Computed values

Crystal & Symmetry & System & Theory & Remark & Result & measured \\
\hline
MoNiSi & F-43m, No. 216 & (1 1 0) surface, slab thickness = 4.0 Å & PBE & doubtful & DOS near E_F (about ±0.2 eV) 0.736 states/eV per atom; maximum site-projected spin moment 0.000 μB & - \\
hexagonal Gd2O3 & - & - & PBEsol & - & a-axis lattice constant 3.706 Å; unit-cell parameter c 5.836 Å; crystallographic density D_x 8.672 g/cm3; average nearest-neighbor distance ⟨d_NN⟩ 2.299 Å; shortest interatomic distance 2.229 Å & Gd2O3 (Ia-3): density 7.407 g/cm³ (291 K, pycnometry) \\